| formula | space group | system | method | magnetic moment [Bohr magnetons per atom] |
|---|---|---|---|---|
| tetragonal MnSn₂ | I4/mcm, tetragonal | under biaxial strain of +2.4% in the (110) plane | PBEsol | 0.74 |
| CrRuIrGa | R3m | +1% uniaxial strain along [1-100] | HSE06 | 0.00 |
| monoclinic Fe₃PtNi₄ | C2/m, monoclinic | under biaxial strain of -3% in the (010) plane | TM | 1.42 |
| orthorhombic Fe₅Ni₄Si₃ | Imm2, orthorhombic | Imm2-ordered, unlike-pair fraction 83% | PBEsol | 0.65 |